Relaxed structures from a DFT study of the etch step (*Ge)(*GeH)2GeH + H2(g) → (*GeH)2GeH2 + *GeH (H2 breaking the Ge-Ge back bond) on Ge(110), with one H on each top Ge atom

They can include metastable forms, forms that only their symmetry keeps from distorting, and reference structures, such as a clean host or a free molecule. Many lattices were held, and may come from another functional. Learned potentials proposed many of the starting structures, and made any amorphous part.

A slab (60 Ge and 26 H atoms), relaxed in r2SCAN+rVV10 with the first 24 atoms held:
86
Lattice="11.9997 0 0 0 11.3135 0 0 0 25" pbc="T T F"
H 2 0.518 6
H 6 0.518 6
H 10 0.518 6
H 0 3.724 6
H 4 3.724 6
H 8 3.724 6
H 2 6.175 6
H 6 6.175 6
H 10 6.175 6
H 0 9.381 6
H 4 9.381 6
H 8 9.381 6
Ge 2 1.414 7.253
Ge 6 1.414 7.253
Ge 10 1.414 7.253
Ge 0 2.828 7.253
Ge 4 2.828 7.253
Ge 8 2.828 7.253
Ge 2 7.071 7.253
Ge 6 7.071 7.253
Ge 10 7.071 7.253
Ge 0 8.485 7.253
Ge 4 8.485 7.253
Ge 8 8.485 7.253
Ge 2.003 0 9.237
Ge 6.001 -0.001 9.238
Ge 10 0.001 9.237
Ge 0 4.241 9.243
Ge 4.001 4.242 9.24
Ge 8 4.24 9.241
Ge 2.001 5.656 9.238
Ge 6.001 5.655 9.237
Ge 9.999 5.656 9.238
Ge 0.001 9.901 9.237
Ge 4.002 9.897 9.241
Ge 8.001 9.898 9.24
Ge 2.004 1.413 11.235
Ge 6.003 1.412 11.235
Ge 10.002 1.412 11.235
Ge 0.004 2.828 11.241
Ge 4.004 2.831 11.241
Ge 8.003 2.83 11.242
Ge 1.993 7.067 11.237
Ge 5.997 7.067 11.235
Ge 9.999 7.068 11.238
Ge 3.996 8.483 11.238
Ge 7.998 8.484 11.237
Ge 11.996 8.49 11.235
Ge 2.001 0.001 13.233
Ge 10 0 13.233
Ge 0.001 4.24 13.241
Ge 4.004 4.242 13.241
Ge 7.999 4.242 13.242
Ge 2.001 5.654 13.235
Ge 6.001 5.661 13.238
Ge 10.001 5.655 13.236
Ge 0.001 9.9 13.235
Ge 3.999 9.898 13.234
Ge 8 9.898 13.234
Ge 5.999 11.309 13.228
Ge 2.003 1.426 15.213
Ge 6.002 1.418 15.206
Ge 10.002 1.425 15.213
Ge 0.003 2.811 15.218
Ge 4.006 2.808 15.215
Ge 7.998 2.807 15.216
Ge 2.001 7.084 15.21
Ge 6.001 7.09 15.216
Ge 10.001 7.086 15.212
Ge 0.002 8.472 15.213
Ge 3.998 8.474 15.216
Ge 8.002 8.474 15.215
H 2.003 0.518 16.468
H 6.001 0.513 16.456
H 10.001 0.517 16.468
H 0.002 3.714 16.477
H 4.01 3.708 16.476
H 7.993 3.707 16.477
H 2 6.178 16.467
H 6 6.173 16.465
H 10 6.179 16.468
H 0.002 9.376 16.472
H 3.989 9.385 16.468
H 8.009 9.385 16.468
H 5.976 8.731 18.525
H 5.981 8.004 18.684

A slab (60 Ge and 26 H atoms), relaxed in r2SCAN+rVV10 with the first 24 atoms held:
86
Lattice="11.9997 0 0 0 11.3135 0 0 0 25" pbc="T T F"
H 2 0.518 6
H 6 0.518 6
H 10 0.518 6
H 0 3.724 6
H 4 3.724 6
H 8 3.724 6
H 2 6.175 6
H 6 6.175 6
H 10 6.175 6
H 0 9.381 6
H 4 9.381 6
H 8 9.381 6
Ge 2 1.414 7.253
Ge 6 1.414 7.253
Ge 10 1.414 7.253
Ge 0 2.828 7.253
Ge 4 2.828 7.253
Ge 8 2.828 7.253
Ge 2 7.071 7.253
Ge 6 7.071 7.253
Ge 10 7.071 7.253
Ge 0 8.485 7.253
Ge 4 8.485 7.253
Ge 8 8.485 7.253
Ge 2.004 0.002 9.239
Ge 6.005 0 9.237
Ge 10.005 0.001 9.239
Ge 0.004 4.242 9.241
Ge 4.005 4.242 9.24
Ge 8.004 4.244 9.239
Ge 2.004 5.657 9.237
Ge 6.004 5.657 9.238
Ge 10.005 5.657 9.238
Ge 0.005 9.899 9.241
Ge 4.004 9.901 9.238
Ge 8.005 9.9 9.239
Ge 2.015 1.415 11.237
Ge 6.016 1.414 11.234
Ge 10.013 1.414 11.237
Ge 0.014 2.832 11.241
Ge 4.017 2.832 11.241
Ge 8.015 2.833 11.239
Ge 2.015 7.07 11.235
Ge 6.013 7.072 11.234
Ge 10.014 7.07 11.236
Ge 0.015 8.488 11.242
Ge 4.014 8.49 11.237
Ge 8.015 8.488 11.238
Ge 2.016 0.005 13.236
Ge 6.019 -0.001 13.227
Ge 10.015 0.004 13.236
Ge 0.018 4.245 13.24
Ge 4.022 4.246 13.239
Ge 8.016 4.246 13.239
Ge 2.019 5.657 13.232
Ge 6.018 5.666 13.236
Ge 10.017 5.659 13.236
Ge 0.017 9.903 13.241
Ge 4.017 9.904 13.234
Ge 8.017 9.899 13.236
Ge 2.015 1.433 15.213
Ge 6.016 1.421 15.204
Ge 10.014 1.431 15.214
Ge 0.014 2.819 15.218
Ge 4.021 2.812 15.214
Ge 8.011 2.813 15.214
Ge 2.012 7.087 15.208
Ge 6.008 7.093 15.216
Ge 10.011 7.086 15.215
Ge 0.011 8.471 15.216
Ge 4.008 8.478 15.212
Ge 8.012 8.474 15.217
H 2.015 0.525 16.468
H 6.015 0.516 16.453
H 10.013 0.523 16.47
H 0.012 3.722 16.477
H 4.027 3.713 16.475
H 8.003 3.713 16.475
H 2.012 6.18 16.464
H 6.005 6.177 16.465
H 10.008 6.179 16.471
H 0.012 9.373 16.476
H 3.997 9.388 16.465
H 8.018 9.385 16.47
H 6.363 8.474 18.442
H 5.678 8.522 18.731

A slab (60 Ge and 26 H atoms), relaxed in r2SCAN+rVV10 with the first 24 atoms held:
86
Lattice="11.9997 0 0 0 11.3135 0 0 0 25" pbc="T T F"
H 2 0.518 6
H 6 0.518 6
H 10 0.518 6
H 0 3.724 6
H 4 3.724 6
H 8 3.724 6
H 2 6.175 6
H 6 6.175 6
H 10 6.175 6
H 0 9.381 6
H 4 9.381 6
H 8 9.381 6
Ge 2 1.414 7.253
Ge 6 1.414 7.253
Ge 10 1.414 7.253
Ge 0 2.828 7.253
Ge 4 2.828 7.253
Ge 8 2.828 7.253
Ge 2 7.071 7.253
Ge 6 7.071 7.253
Ge 10 7.071 7.253
Ge 0 8.485 7.253
Ge 4 8.485 7.253
Ge 8 8.485 7.253
Ge 1.996 0.001 9.238
Ge 5.996 0 9.237
Ge 9.997 0.001 9.238
Ge 3.997 4.242 9.241
Ge 7.999 4.244 9.239
Ge 11.998 4.242 9.24
Ge 1.998 5.657 9.238
Ge 5.998 5.657 9.238
Ge 9.999 5.657 9.238
Ge 3.996 9.9 9.239
Ge 7.997 9.901 9.238
Ge 11.996 9.899 9.241
Ge 1.99 1.413 11.237
Ge 5.991 1.414 11.234
Ge 9.991 1.413 11.236
Ge 3.99 2.832 11.241
Ge 7.991 2.833 11.239
Ge 11.99 2.832 11.241
Ge 1.991 7.069 11.236
Ge 5.992 7.07 11.236
Ge 9.991 7.069 11.236
Ge 3.991 8.487 11.237
Ge 7.992 8.489 11.237
Ge 11.99 8.488 11.242
Ge 1.988 0.001 13.234
Ge 5.987 -0.001 13.227
Ge 9.989 0.002 13.234
Ge 3.992 4.244 13.242
Ge 7.99 4.244 13.24
Ge 11.991 4.245 13.24
Ge 1.991 5.659 13.236
Ge 5.991 5.662 13.237
Ge 9.99 5.659 13.236
Ge 3.988 9.899 13.235
Ge 7.987 9.901 13.236
Ge 11.987 9.899 13.242
Ge 1.993 1.426 15.214
Ge 5.992 1.421 15.204
Ge 9.993 1.429 15.212
Ge 3.995 2.809 15.215
Ge 7.989 2.809 15.214
Ge 11.994 2.814 15.216
Ge 1.995 7.085 15.215
Ge 5.996 7.09 15.218
Ge 9.995 7.086 15.215
Ge 3.994 8.473 15.214
Ge 7.997 8.475 15.215
Ge 11.996 8.471 15.221
H 1.994 0.517 16.469
H 5.994 0.514 16.453
H 9.996 0.52 16.467
H 4.003 3.709 16.476
H 7.987 3.711 16.474
H 11.997 3.716 16.475
H 2.004 6.178 16.471
H 6 6.18 16.471
H 9.997 6.179 16.47
H 0 9.374 16.479
H 3.988 9.384 16.467
H 8.008 9.387 16.468
H 5.886 8.757 18.275
H 6.029 8.6 18.988

A slab (60 Ge and 26 H atoms), relaxed in r2SCAN+rVV10 with the first 24 atoms held:
86
Lattice="11.9997 0 0 0 11.3135 0 0 0 25" pbc="T T F"
H 2 0.518 6
H 6 0.518 6
H 10 0.518 6
H 0 3.724 6
H 4 3.724 6
H 8 3.724 6
H 2 6.175 6
H 6 6.175 6
H 10 6.175 6
H 0 9.381 6
H 4 9.381 6
H 8 9.381 6
Ge 2 1.414 7.253
Ge 6 1.414 7.253
Ge 10 1.414 7.253
Ge 0 2.828 7.253
Ge 4 2.828 7.253
Ge 8 2.828 7.253
Ge 2 7.071 7.253
Ge 6 7.071 7.253
Ge 10 7.071 7.253
Ge 0 8.485 7.253
Ge 4 8.485 7.253
Ge 8 8.485 7.253
Ge 2.001 0.001 9.239
Ge 10.002 0.003 9.24
Ge 0 4.238 9.24
Ge 3.996 4.243 9.245
Ge 7.999 4.241 9.245
Ge 1.995 5.658 9.239
Ge 5.998 5.653 9.235
Ge 10.003 5.655 9.239
Ge 0.001 9.899 9.241
Ge 3.998 9.897 9.238
Ge 8.006 9.896 9.239
Ge 6.003 11.306 9.222
Ge 2.004 1.413 11.24
Ge 6.001 1.409 11.204
Ge 10 1.416 11.238
Ge 0.002 2.833 11.246
Ge 4.005 2.827 11.244
Ge 7.998 2.827 11.246
Ge 1.99 7.063 11.242
Ge 6 7.068 11.229
Ge 10.01 7.06 11.242
Ge -0.001 8.498 11.249
Ge 3.993 8.475 11.231
Ge 8.008 8.473 11.228
Ge 6.002 11.252 13.138
Ge 2.022 0.012 13.245
Ge 9.983 0.013 13.243
Ge 4.018 4.239 13.247
Ge 7.988 4.238 13.248
Ge 2.006 5.648 13.243
Ge 10 5.649 13.246
Ge 6.004 5.667 13.23
Ge 0.002 9.929 13.246
Ge 3.994 9.877 13.228
Ge 8.01 9.878 13.224
Ge 0.003 4.23 13.259
H 6.005 0.856 14.375
Ge 2.047 1.427 15.236
Ge 9.957 1.427 15.236
Ge 0.003 2.775 15.227
Ge 1.998 7.093 15.214
Ge 6.006 7.083 15.217
Ge 10.013 7.097 15.216
Ge 0.007 8.49 15.209
Ge 4.006 8.469 15.221
Ge 8.005 8.471 15.216
Ge 3.904 3.022 15.365
Ge 8.1 3.02 15.367
H 3.371 4.111 16.337
H 8.636 4.11 16.337
Ge 6.001 2.349 16.437
H 2.044 0.509 16.484
H 9.965 0.507 16.483
H 0.004 3.685 16.482
H 1.975 6.212 16.486
H 6.006 6.161 16.465
H 10.035 6.216 16.488
H 0.009 9.381 16.476
H 4.011 9.391 16.467
H 7.997 9.393 16.462
H 6.002 0.846 16.741
H 6.002 3.078 17.793

A slab (60 Ge and 26 H atoms), relaxed in r2SCAN+rVV10 with the first 24 atoms held:
86
Lattice="11.9997 0 0 0 11.3135 0 0 0 30" pbc="T T F"
H 2 0.518 6
H 6 0.518 6
H 10 0.518 6
H 0 3.724 6
H 4 3.724 6
H 8 3.724 6
H 2 6.175 6
H 6 6.175 6
H 10 6.175 6
H 0 9.381 6
H 4 9.381 6
H 8 9.381 6
Ge 2 1.414 7.253
Ge 6 1.414 7.253
Ge 10 1.414 7.253
Ge 0 2.828 7.253
Ge 4 2.828 7.253
Ge 8 2.828 7.253
Ge 2 7.071 7.253
Ge 6 7.071 7.253
Ge 10 7.071 7.253
Ge 0 8.485 7.253
Ge 4 8.485 7.253
Ge 8 8.485 7.253
Ge 1.995 0.001 9.239
Ge 10.004 0.001 9.239
Ge 0 4.242 9.242
Ge 4 4.241 9.24
Ge 8 4.242 9.24
Ge 2.003 5.659 9.241
Ge 6 5.655 9.236
Ge 9.998 5.658 9.24
Ge 0 9.894 9.242
Ge 3.993 9.899 9.24
Ge 8.005 9.899 9.24
Ge 5.999 11.306 9.235
Ge 1.997 1.408 11.24
Ge 6 1.408 11.23
Ge 10.002 1.407 11.239
Ge 0 2.829 11.241
Ge 3.999 2.826 11.237
Ge 8.001 2.826 11.237
Ge 1.999 7.066 11.243
Ge 6 7.066 11.235
Ge 10.001 7.065 11.243
Ge -0.001 8.486 11.245
Ge 3.999 8.484 11.237
Ge 8 8.484 11.238
Ge 0 4.236 13.242
Ge 4 4.239 13.234
Ge 8 4.239 13.234
Ge 1.999 5.652 13.242
Ge 6 5.653 13.231
Ge 10.001 5.653 13.242
Ge 4.001 9.894 13.236
Ge 7.996 9.894 13.238
Ge 1.998 11.307 13.239
Ge 5.999 11.31 13.225
Ge 9.998 11.308 13.24
Ge 11.998 9.891 13.251
Ge 2.004 1.423 15.218
Ge 6 1.421 15.197
Ge 9.997 1.424 15.217
Ge 0.001 2.807 15.221
Ge 4.004 2.809 15.21
Ge 7.996 2.81 15.21
Ge 2.003 7.076 15.223
Ge 5.998 7.072 15.212
Ge 9.995 7.078 15.224
Ge 0 8.46 15.23
Ge 4.002 8.465 15.214
Ge 7.994 8.465 15.216
H 6.001 0.52 16.448
H 2.015 0.527 16.482
H 9.986 0.526 16.48
H 0.001 3.706 16.483
H 4.014 3.709 16.471
H 7.987 3.71 16.471
H 2.015 6.17 16.48
H 5.997 6.159 16.465
H 9.982 6.171 16.48
H 0 9.363 16.49
H 4.009 9.372 16.471
H 7.989 9.373 16.472
H 6.282 10.219 18.583
H 5.728 10.279 19.077

A slab (60 Ge and 26 H atoms), relaxed in r2SCAN+rVV10 with the first 24 atoms held:
86
Lattice="11.9997 0 0 0 11.3135 0 0 0 30" pbc="T T F"
H 2 0.518 6
H 6 0.518 6
H 10 0.518 6
H 0 3.724 6
H 4 3.724 6
H 8 3.724 6
H 2 6.175 6
H 6 6.175 6
H 10 6.175 6
H 0 9.381 6
H 4 9.381 6
H 8 9.381 6
Ge 2 1.414 7.253
Ge 6 1.414 7.253
Ge 10 1.414 7.253
Ge 0 2.828 7.253
Ge 4 2.828 7.253
Ge 8 2.828 7.253
Ge 2 7.071 7.253
Ge 6 7.071 7.253
Ge 10 7.071 7.253
Ge 0 8.485 7.253
Ge 4 8.485 7.253
Ge 8 8.485 7.253
Ge 1.999 0 9.238
Ge 5.998 0 9.238
Ge 9.998 0 9.238
Ge 3.999 4.242 9.24
Ge 7.997 4.242 9.24
Ge 11.998 4.243 9.239
Ge 1.999 5.656 9.237
Ge 5.998 5.657 9.24
Ge 9.998 5.656 9.237
Ge 3.999 9.899 9.239
Ge 7.998 9.899 9.239
Ge 11.998 9.899 9.239
Ge 1.999 1.413 11.235
Ge 5.998 1.413 11.235
Ge 9.997 1.413 11.236
Ge 3.999 2.832 11.24
Ge 7.997 2.832 11.24
Ge 11.998 2.83 11.237
Ge 1.998 7.067 11.235
Ge 5.998 7.067 11.24
Ge 9.998 7.067 11.235
Ge 3.998 8.485 11.236
Ge 7.998 8.485 11.237
Ge 11.998 8.485 11.236
Ge 1.996 0 13.232
Ge 9.996 0 13.233
Ge 3.998 4.242 13.241
Ge 7.995 4.243 13.241
Ge 11.997 4.24 13.237
Ge 1.997 5.655 13.234
Ge 5.996 5.661 13.245
Ge 9.997 5.656 13.234
Ge 3.996 9.899 13.232
Ge 7.997 9.898 13.234
Ge 11.996 9.898 13.234
Ge 5.996 11.31 13.227
Ge 1.997 1.423 15.214
Ge 5.996 1.421 15.202
Ge 9.995 1.424 15.215
Ge 3.998 2.807 15.215
Ge 7.994 2.808 15.215
Ge 11.996 2.811 15.216
Ge 1.995 7.084 15.211
Ge 5.995 7.093 15.224
Ge 9.997 7.083 15.211
Ge 3.991 8.475 15.212
Ge 7.999 8.473 15.215
Ge 11.996 8.471 15.212
H 5.997 0.513 16.449
H 2 0.515 16.47
H 9.993 0.517 16.471
H 4.006 3.705 16.478
H 7.986 3.707 16.477
H 11.997 3.716 16.473
H 1.997 6.18 16.469
H 5.993 6.19 16.483
H 10.001 6.174 16.466
H 3.975 9.387 16.463
H 8.01 9.385 16.467
H 11.997 9.376 16.47
H 6.011 9.614 18.237
H 5.974 9.552 18.978

A slab (60 Ge and 26 H atoms), relaxed in r2SCAN+rVV10 with the first 24 atoms held:
86
Lattice="11.9997 0 0 0 11.3135 0 0 0 30" pbc="T T F"
H 2 0.518 6
H 6 0.518 6
H 10 0.518 6
H 0 3.724 6
H 4 3.724 6
H 8 3.724 6
H 2 6.175 6
H 6 6.175 6
H 10 6.175 6
H 0 9.381 6
H 4 9.381 6
H 8 9.381 6
Ge 2 1.414 7.253
Ge 6 1.414 7.253
Ge 10 1.414 7.253
Ge 0 2.828 7.253
Ge 4 2.828 7.253
Ge 8 2.828 7.253
Ge 2 7.071 7.253
Ge 6 7.071 7.253
Ge 10 7.071 7.253
Ge 0 8.485 7.253
Ge 4 8.485 7.253
Ge 8 8.485 7.253
Ge 1.998 0.001 9.242
Ge 10.001 0.002 9.242
Ge 0 4.239 9.241
Ge 3.996 4.246 9.243
Ge 8.004 4.246 9.243
Ge 1.993 5.658 9.24
Ge 6 5.654 9.236
Ge 10.006 5.658 9.239
Ge 0 9.897 9.245
Ge 3.995 9.896 9.239
Ge 8.005 9.896 9.239
Ge 6 11.304 9.22
Ge 2 1.418 11.241
Ge 5.999 1.413 11.194
Ge 9.999 1.417 11.242
Ge 0 2.836 11.247
Ge 4.001 2.83 11.244
Ge 7.998 2.829 11.244
Ge 1.991 7.061 11.244
Ge 6 7.069 11.229
Ge 10.009 7.061 11.244
Ge 3.991 8.474 11.23
Ge 8.008 8.475 11.23
Ge 0 8.498 11.256
Ge 5.999 11.256 13.124
Ge 2.019 0.019 13.248
Ge 9.981 0.018 13.25
Ge 7.983 4.237 13.249
Ge 2.006 5.649 13.248
Ge 9.995 5.649 13.247
Ge 6 5.668 13.229
Ge 3.99 9.882 13.224
Ge 8.008 9.883 13.224
Ge 0.001 4.234 13.257
Ge 4.018 4.236 13.25
Ge 0.001 9.934 13.25
H 5.998 0.875 14.347
Ge 2.041 1.433 15.243
Ge 9.959 1.434 15.243
Ge 0 2.788 15.23
Ge 1.995 7.099 15.216
Ge 5.999 7.083 15.214
Ge 10.005 7.1 15.214
Ge 0 8.492 15.21
Ge 4.004 8.474 15.215
Ge 7.995 8.474 15.215
Ge 3.908 3.015 15.369
Ge 8.092 3.017 15.369
Ge 6.001 2.303 16.424
H 3.401 4.106 16.352
H 8.599 4.107 16.353
H 2.031 0.519 16.494
H 9.967 0.521 16.496
H 0.001 3.698 16.485
H 1.975 6.219 16.489
H 5.999 6.17 16.469
H 10.026 6.22 16.488
H 0 9.381 16.479
H 4.015 9.396 16.461
H 7.985 9.395 16.46
H 6.002 0.791 16.667
H 6.004 2.968 17.814

A slab (60 Ge and 26 H atoms), relaxed in r2SCAN+rVV10 with the first 24 atoms held:
86
Lattice="11.9997 0 0 0 11.3135 0 0 0 30" pbc="T T F"
H 2 0.518 6
H 6 0.518 6
H 10 0.518 6
H 0 3.724 6
H 4 3.724 6
H 8 3.724 6
H 2 6.175 6
H 6 6.175 6
H 10 6.175 6
H 0 9.381 6
H 4 9.381 6
H 8 9.381 6
Ge 2 1.414 7.253
Ge 6 1.414 7.253
Ge 10 1.414 7.253
Ge 0 2.828 7.253
Ge 4 2.828 7.253
Ge 8 2.828 7.253
Ge 2 7.071 7.253
Ge 6 7.071 7.253
Ge 10 7.071 7.253
Ge 0 8.485 7.253
Ge 4 8.485 7.253
Ge 8 8.485 7.253
Ge 2.001 0.001 9.238
Ge 6.002 0.001 9.237
Ge 10.001 0.001 9.238
Ge 0 4.243 9.238
Ge 4 4.242 9.241
Ge 8 4.242 9.239
Ge 2.001 5.656 9.237
Ge 6 5.656 9.239
Ge 10 5.656 9.237
Ge 0.001 9.9 9.24
Ge 4.001 9.899 9.238
Ge 8.002 9.899 9.24
Ge 2.005 1.416 11.234
Ge 6.005 1.415 11.234
Ge 10.003 1.415 11.235
Ge 0.004 2.833 11.238
Ge 4.005 2.835 11.243
Ge 8.004 2.835 11.241
Ge 2.003 7.066 11.236
Ge 6.002 7.067 11.239
Ge 10.002 7.066 11.235
Ge 0.003 8.484 11.236
Ge 4.003 8.486 11.236
Ge 8.003 8.484 11.236
Ge 2.005 -0.001 13.229
Ge 10.004 0 13.232
Ge 0.003 4.242 13.239
Ge 4.005 4.244 13.247
Ge 8 4.246 13.242
Ge 2.003 5.658 13.239
Ge 6.001 5.665 13.246
Ge 10.003 5.658 13.237
Ge 0.003 9.899 13.233
Ge 4.006 9.9 13.23
Ge 8.004 9.899 13.231
Ge 6.006 11.312 13.225
Ge 2.002 1.419 15.211
Ge 6.005 1.419 15.201
Ge 10.003 1.424 15.213
Ge 0.004 2.81 15.214
Ge 4.004 2.803 15.216
Ge 8.001 2.809 15.215
Ge 2.002 7.092 15.214
Ge 5.998 7.095 15.225
Ge 10.002 7.089 15.213
Ge 0.001 8.477 15.216
Ge 3.998 8.483 15.213
Ge 8.002 8.476 15.212
H 6.006 0.51 16.449
H 2.001 0.512 16.468
H 10.004 0.516 16.47
H 0.005 3.711 16.474
H 4.012 3.699 16.481
H 7.993 3.706 16.478
H 2.011 6.191 16.475
H 5.998 6.191 16.483
H 10.001 6.183 16.471
H 0.001 9.383 16.472
H 3.981 9.397 16.463
H 8.017 9.388 16.464
H 6.288 8.756 18.432
H 5.606 8.833 18.719

A slab (60 Ge and 26 H atoms), relaxed in r2SCAN+rVV10 with the first 24 atoms held:
86
Lattice="11.9997 0 0 0 11.3135 0 0 0 30" pbc="T T F"
H 2 0.518 6
H 6 0.518 6
H 10 0.518 6
H 0 3.724 6
H 4 3.724 6
H 8 3.724 6
H 2 6.175 6
H 6 6.175 6
H 10 6.175 6
H 0 9.381 6
H 4 9.381 6
H 8 9.381 6
Ge 2 1.414 7.253
Ge 6 1.414 7.253
Ge 10 1.414 7.253
Ge 0 2.828 7.253
Ge 4 2.828 7.253
Ge 8 2.828 7.253
Ge 2 7.071 7.253
Ge 6 7.071 7.253
Ge 10 7.071 7.253
Ge 0 8.485 7.253
Ge 4 8.485 7.253
Ge 8 8.485 7.253
Ge 1.999 0.001 9.238
Ge 5.999 0.001 9.237
Ge 9.999 0.002 9.238
Ge 3.999 4.244 9.238
Ge 7.998 4.242 9.24
Ge 11.998 4.242 9.238
Ge 1.998 5.657 9.237
Ge 5.999 5.657 9.239
Ge 9.998 5.656 9.237
Ge -0.001 9.9 9.241
Ge 3.999 9.9 9.238
Ge 7.999 9.9 9.239
Ge 2.002 1.415 11.234
Ge 5.999 1.416 11.233
Ge 9.999 1.415 11.236
Ge 0 2.831 11.238
Ge 3.999 2.836 11.24
Ge 7.998 2.835 11.243
Ge 1.999 7.068 11.235
Ge 5.999 7.068 11.238
Ge 9.999 7.067 11.236
Ge 3.999 8.486 11.235
Ge 7.999 8.486 11.237
Ge 11.998 8.486 11.238
Ge 2 0.001 13.231
Ge 5.997 0.001 13.226
Ge 9.999 0.002 13.233
Ge 0.002 4.24 13.239
Ge 4.001 4.248 13.241
Ge 7.998 4.247 13.243
Ge 1.999 5.66 13.237
Ge 6 5.666 13.244
Ge 10.002 5.657 13.236
Ge 0 9.899 13.235
Ge 4 9.899 13.232
Ge 7.999 9.9 13.234
Ge 2 1.424 15.212
Ge 5.996 1.422 15.2
Ge 9.998 1.426 15.215
Ge 0 2.811 15.217
Ge 4 2.81 15.213
Ge 7.995 2.809 15.216
Ge 1.999 7.09 15.214
Ge 5.999 7.097 15.223
Ge 10.001 7.086 15.214
Ge -0.001 8.476 15.216
Ge 3.996 8.48 15.217
Ge 8.004 8.477 15.215
H 5.997 0.515 16.449
H 2.003 0.516 16.468
H 9.996 0.518 16.471
H 0.002 3.714 16.476
H 4.007 3.708 16.475
H 7.986 3.708 16.478
H 2.001 6.181 16.47
H 5.998 6.191 16.48
H 10.002 6.18 16.47
H -0.001 9.382 16.473
H 3.986 9.393 16.468
H 8.017 9.388 16.467
H 5.95 9.683 18.295
H 6.097 9.557 19.014

A slab (60 Ge and 26 H atoms), relaxed in r2SCAN+rVV10 with the first 24 atoms held:
86
Lattice="11.9997 0 0 0 11.3135 0 0 0 30" pbc="T T F"
H 2 0.518 6
H 6 0.518 6
H 10 0.518 6
H 0 3.724 6
H 4 3.724 6
H 8 3.724 6
H 2 6.175 6
H 6 6.175 6
H 10 6.175 6
H 0 9.381 6
H 4 9.381 6
H 8 9.381 6
Ge 2 1.414 7.253
Ge 6 1.414 7.253
Ge 10 1.414 7.253
Ge 0 2.828 7.253
Ge 4 2.828 7.253
Ge 8 2.828 7.253
Ge 2 7.071 7.253
Ge 6 7.071 7.253
Ge 10 7.071 7.253
Ge 0 8.485 7.253
Ge 4 8.485 7.253
Ge 8 8.485 7.253
Ge 2 0.001 9.238
Ge 6 0 9.238
Ge 9.999 0.001 9.238
Ge -0.001 4.243 9.239
Ge 4 4.242 9.24
Ge 7.999 4.242 9.239
Ge 2 5.656 9.237
Ge 5.999 5.656 9.238
Ge 9.999 5.656 9.237
Ge 0 9.9 9.24
Ge 4 9.899 9.238
Ge 8 9.9 9.239
Ge 2.001 1.416 11.233
Ge 6 1.415 11.236
Ge 9.999 1.415 11.235
Ge 0 2.832 11.238
Ge 4.001 2.834 11.242
Ge 7.999 2.835 11.241
Ge 2.001 7.067 11.236
Ge 6.001 7.067 11.237
Ge 10.001 7.066 11.236
Ge 0.001 8.484 11.237
Ge 4.001 8.485 11.234
Ge 8.001 8.485 11.236
Ge 2 -0.001 13.227
Ge 10.001 -0.001 13.231
Ge 0.001 4.243 13.239
Ge 4.001 4.244 13.245
Ge 7.997 4.247 13.242
Ge 2 5.659 13.238
Ge 5.998 5.666 13.245
Ge 10 5.658 13.237
Ge 0 9.897 13.234
Ge 4.001 9.9 13.228
Ge 8.001 9.898 13.233
Ge 6.001 11.311 13.227
Ge 1.998 1.419 15.209
Ge 6 1.419 15.205
Ge 10 1.424 15.211
Ge 0.001 2.81 15.214
Ge 4 2.804 15.215
Ge 7.998 2.807 15.213
Ge 2 7.091 15.215
Ge 5.998 7.098 15.223
Ge 10 7.087 15.214
Ge -0.001 8.475 15.217
Ge 3.995 8.482 15.211
Ge 8.003 8.478 15.217
H 1.995 0.511 16.465
H 6.003 0.513 16.454
H 10.005 0.518 16.468
H 0.002 3.711 16.474
H 4.002 3.7 16.479
H 7.995 3.705 16.476
H 2.008 6.188 16.474
H 5.994 6.19 16.478
H 10 6.18 16.47
H 3.979 9.4 16.459
H 8.016 9.392 16.467
H 11.998 9.382 16.473
H 5.579 8.866 18.428
H 6.075 8.44 18.785

A slab (60 Ge and 26 H atoms), relaxed in r2SCAN+rVV10 with the first 24 atoms held:
86
Lattice="11.9997 0 0 0 11.3135 0 0 0 30" pbc="T T F"
H 2 0.518 6
H 6 0.518 6
H 10 0.518 6
H 0 3.724 6
H 4 3.724 6
H 8 3.724 6
H 2 6.175 6
H 6 6.175 6
H 10 6.175 6
H 0 9.381 6
H 4 9.381 6
H 8 9.381 6
Ge 2 1.414 7.253
Ge 6 1.414 7.253
Ge 10 1.414 7.253
Ge 0 2.828 7.253
Ge 4 2.828 7.253
Ge 8 2.828 7.253
Ge 2 7.071 7.253
Ge 6 7.071 7.253
Ge 10 7.071 7.253
Ge 0 8.485 7.253
Ge 4 8.485 7.253
Ge 8 8.485 7.253
Ge 2.001 0.001 9.238
Ge 6.002 0.001 9.237
Ge 10.001 0.001 9.238
Ge 0.001 4.244 9.238
Ge 4.001 4.242 9.241
Ge 8 4.242 9.24
Ge 2.002 5.657 9.237
Ge 6 5.657 9.24
Ge 10 5.656 9.237
Ge 0.001 9.9 9.239
Ge 4.001 9.9 9.238
Ge 8.002 9.899 9.24
Ge 2.004 1.416 11.235
Ge 6.004 1.415 11.234
Ge 10.003 1.416 11.235
Ge 0.005 2.834 11.238
Ge 4.005 2.834 11.243
Ge 8.004 2.835 11.242
Ge 2.005 7.067 11.236
Ge 6.004 7.068 11.24
Ge 10.004 7.066 11.236
Ge 0.004 8.485 11.237
Ge 4.004 8.487 11.236
Ge 8.005 8.485 11.236
Ge 2.004 0 13.23
Ge 6.005 -0.001 13.226
Ge 10.004 0.001 13.231
Ge 0.004 4.242 13.241
Ge 4.005 4.244 13.246
Ge 8.001 4.246 13.243
Ge 2.004 5.658 13.24
Ge 6.002 5.665 13.246
Ge 10.004 5.658 13.238
Ge 0.003 9.899 13.233
Ge 4.006 9.902 13.23
Ge 8.004 9.9 13.231
Ge 2.003 1.421 15.213
Ge 6.005 1.42 15.203
Ge 10.003 1.423 15.214
Ge 0.004 2.81 15.218
Ge 4.005 2.804 15.216
Ge 8.002 2.808 15.216
Ge 2.002 7.092 15.214
Ge 5.997 7.096 15.225
Ge 10.002 7.088 15.214
Ge 0.001 8.477 15.215
Ge 3.998 8.483 15.213
Ge 8.003 8.476 15.211
H 2.008 0.513 16.469
H 6.005 0.512 16.451
H 10.003 0.515 16.47
H 0.004 3.712 16.478
H 4.013 3.702 16.479
H 7.995 3.707 16.479
H 2.015 6.195 16.478
H 5.999 6.192 16.483
H 10 6.183 16.471
H 0.002 9.382 16.472
H 3.981 9.398 16.462
H 8.015 9.387 16.465
H 6.165 8.882 18.301
H 5.601 8.879 18.787
